Computed values

formula  symmetry  system  theory  effective mass of electrons [mₑ]
Ba₂LaNbO₆  C2/m  -1.5% (010) biaxial strain  r2SCAN  0.81
Ga₅AlAs₆  Pm  -  PBEsol  0.04
normal spinel magnesium aluminum oxide  -  -  LDA  0.46
Tl₃AsSe₂S  Cm  -  RPBE  0.64
ScInN2  P4/mmm  -  PBE  0.09
Ba₂PbSn₃O₉  P4/mmm  -  PBE  0.18
carbon dioxide (CO₂)  P6₂22  -  mBJ  0.93
In₂AlGaO₆  R3  shear strain of +0.75% between the [11̄00] and [0001] directions  LDA  0.23